compound & symmetry & case & method & remark & result \\
\hline
amorphous phase of In-Ga-Zn-O with 4:1:1 cation stoichiometry & - & In atom (neighbours O at 2.03, 2.09, 2.10, 2.20 and 2.27 Å; nearest metal Zn at 3.08 Å; 2.49 Å from the defect) at interstitial H (charge +1; as a hydroxyl; nearest metals In at 2.5 Å, In at 2.5 Å, In at 2.8 Å, In at 3.0 Å and In at 3.3 Å) & r2SCAN meta-GGA & not checked against measurements; a learned potential made the glass; without the cell's charged background, about 0.2 eV higher per unit of positive charge; with the core hole its sign may differ & initial-state In 1s binding-energy shift (relative to its element's mean in the defect-free film) 0.24 eV; initial-state In 1s binding-energy shift (relative to the same atom without the defect) 0.43 eV \\
ferroelectric LiNbO3 & R3c & interstitial Pd, in the growth that favours it most, with chemical potentials relative to the elements of 0 eV for Pd & r²SCAN with HSE06 band edges & a lower state may be missing; the guest may have taken a host atom's site; not checked against measurements & formation energy with Fermi level at valence band top (charge +3) -5.73 eV; formation energy with Fermi level at valence band top (charge +2) -3.16 eV; formation energy with Fermi level at valence band top (charge 0) 3.65 eV; formation energy with Fermi level in mid gap 1.82 eV \\